Calculated properties

| compound | space group | theory | unit-cell edge length a [angstrom] | lattice parameter b [angstrom] | c lattice constant [angstrom] | cell angle beta (conventional cell) [°] |
|---|---|---|---|---|---|---|
| Sr3CoSi2O8 | C2/c | PBE+U | 9.561 | 5.524 | 14.06 | 91.00 |